DFT results

With HSE06, we obtain for Zn substituting for In in CaInCl3 [Cmcm] (1 in 6) a theoretical largest gap near E_F of 1.835 eV, a theoretical HOMO-LUMO gap of 1.835 eV, a net spin magnetic moment per cell of 1 μB and a maximum local spin moment of 0.391 μB. With HISS, we obtain for Ba2P7I [P21/m] a theoretical largest gap near E_F of 2.791 eV and a theoretical HOMO-LUMO gap of 2.791 eV. With PBEsol, we obtain for Cl replacing O (Cl_O) (next to 6 Ba) in NiBa3O4 [R-3c, no. 167] (1/16 substitution) (remark: doubtful) a theoretical largest gap near E_F of 0.894 eV. With HSE06+D3, we obtain for the neutral S self-interstitial (S_i) in ZrHf4S9Se [P3m1, no. 156] (periodic cell with 45 atoms) a theoretical largest gap near E_F of 1.153 eV and a theoretical HOMO-LUMO gap of 1.153 eV. Calculations on the neutral Mg self-interstitial (Mg_i) in MgCa3O4 [Pmmm, no. 47] (periodic cell with 32 atoms) with HSE06 yield a theoretical largest gap near E_F of 3.771 eV and a theoretical HOMO-LUMO gap of 1.062 eV. With r2SCAN+D3(BJ)-ATM, we obtain for a neutral I vacancy in HfTeHI [R3m] (28-atom cell) (remark: doubtful: the moment doesn't fit the electron count, so bands are partly filled on this k-mesh) a theoretical largest gap near E_F of 0.730 eV and a theoretical HOMO-LUMO gap of 0.000 eV. Calculations on Ru replacing W (Ru_W) in scheelite-type barium tungstate [I41/a, no. 88] (x_Ru = 10%) with AM05 (remark: doubtful) yield a theoretical largest gap near E_F of 2.166 eV. With r2SCAN, we obtain for P replacing Te (P_Te) in BiAlCdTe [R3m, no. 160] (1/7 substitution) a theoretical largest gap near E_F of 0.425 eV and a theoretical HOMO-LUMO gap of 0.000 eV. Calculations on a neutral F vacancy in CdRhF6 [R-3] (32-atom cell) with HSE06 (remark: doubtful) yield a theoretical largest gap near E_F of 1.508 eV. Calculations on a neutral vacant Zn site (Va_Zn) (site 2 of 2) in Zn3MgSi2O8 [C2, no. 5] (periodic cell with 28 atoms) with LDA yield a theoretical largest gap near E_F of 3.276 eV and a theoretical HOMO-LUMO gap of 0.000 eV. Calculations on Ge replacing Mg (Ge_Mg) in spinel magnesium orthosilicate (1/8 substitution) with HSE06 yield a theoretical largest gap near E_F of 3.045 eV and a theoretical HOMO-LUMO gap of 3.045 eV. In the lab, undoped Mg2SiO4 (forsterite, Pnma) shows a band gap of 8.7 eV (300 K, normal-incidence specular reflectance). With HSE06, we obtain for SnGe5Si2 [Pmm2, no. 25] a theoretical largest gap near E_F of 0.533 eV and a theoretical HOMO-LUMO gap of 0.533 eV.